DFT results

Co2GaF7 (P63/mmc) was studied in r2SCAN+U, where its volume equals 12 Å³ per atom.
Within r2SCAN meta-GGA, ZrNiAg2 (Cmcm) is found to have a volume of 17 Å³ per atom.
Within r2SCAN+rVV10, Sn3O5 (Pmn21) is found to have a density of 6.52 g/cm³, an energy above competing phases of 35 meV/atom and a cohesive energy of 4.88 eV/atom.
Within r2SCAN+U, CuO (P4/mbm) is found to have a density of 6.48 g/cm³ and an energy above competing phases of 58 meV/atom. Experimentally, CuO (tenorite, C2/c) has a density of 6.5 g/cm³.
ZnAlPO (P1) was studied in r2SCAN+rVV10, where its volume equals 16 Å³ per atom.
Within r2SCAN+U, V4SiO10 (P42/m) is found to have a shear modulus of 139 GPa and a Young's modulus of 357 GPa.
Within r2SCAN meta-GGA, LaZrO2 (Fd-3m) is found to have a magnetic moment of 0.0 μB per atom.
V7Mn5C4 (P4/mmm) (double counting: fixed, bands: pbesol, kelvin: 600) was studied in PBEsol+DMFT at 600 K with a fixed double counting, paramagnetic, where its paramagnet's gap by DMFT equals 0.0 eV, its mass enhancement by DMFT equals 1.43, its electronic heat capacity coefficient γ by DMFT, per formula unit equals 57.5 mJ/(mol K²), its paramagnet's largest lasting local moment along one axis by DMFT equals 0.51 μB and its largest instantaneous local moment along one axis by DMFT equals 2.00 μB.
Fe2O3 (diiron trioxide) (P1) was studied in r2SCAN+U, where its formation energy equals -1.6 eV per atom. Experimentally, Fe2O3 (haematite, R-3c) has a formation enthalpy of -824.2 kJ/mol (298.15 K).
Within r2SCAN+U, Pt2CrTiO6 (Pm) is found to have a formation energy of -1.8 eV per atom.
Within r2SCAN+rVV10, Y2NbS5 (Pnnm) is found to have a magnetic moment of 0.0 μB per atom.
Within DD-r2SCANH, AlN (aluminium nitride) (F-43m) is found to have a theoretical band gap of 5.6 eV. When it is measured, the band gap is 5.34 eV (zinc blende, indirect).